Calculated properties

BiCuO4 in Cmmm, -1% biaxial strain in the (001) plane
functional: PBEsol
remark: without LO-TO splitting
ω_max(Γ): 607 1/cm

Ti₃Mn₂Fe in P4/mmm, -3% biaxial strain in the (001) plane
functional: PBEsol
remark: without LO-TO splitting
ω_max(Γ): 348 1/cm

Ag2CdGeCl6 in R3
functional: PBEsol
remark: without LO-TO splitting
ω_max(Γ): 249 1/cm

MgLi₂SiSe₄ in I4̄2m
functional: HSE06
remark: without LO-TO splitting
ω_max(Γ): 453 1/cm

Sr₂Ge in Fm3̄m
functional: SevenNet-0 (machine-learned potential)
remark: without LO-TO splitting
ω_max(Γ): 96 1/cm

Ti2CAs in P63/mmc
functional: PBEsol
remark: without LO-TO splitting
ω_max(Γ): 603 1/cm

HfSnSe2Te2 in P-3m1
functional: r2SCAN+rVV10
remark: without LO-TO splitting
ω_max(Γ): 204 1/cm

TaPd₂ in Immm
functional: PET-OMAD-S (machine-learned potential)
remark: without LO-TO splitting
ω_max(Γ): 205 1/cm